With optB88-vdW//rev-vdW-DF2, we obtain for the surface reaction cyclo[C(CHCH)CCHCHCH](ads) → cyclo[C(CCH)CCHCHCH](ads) + H(ads) on Ir(211) (remark: not checked against measurements) a ΔE_r (each adsorbed species calculated separately) of -0.25 eV.